An O atom (bonded to 1 In, 1 Ga and 2 Zn; 2.75 Å from the defect) at interstitial H (charge +1; as a hydroxyl; nearest metals Ga at 2.5 Å, Zn at 2.5 Å, Zn at 2.7 Å, Ga at 2.8 Å and Ga at 3.0 Å) in InGaZnO₄ in the amorphous phase was studied in LAK on r2SCAN geometries (remark: such values missed their lab check; a learned potential made the glass; includes a lasting rearrangement of the glass), where its quadrupole coupling C_Q of ¹⁷O equals -2.43 MHz.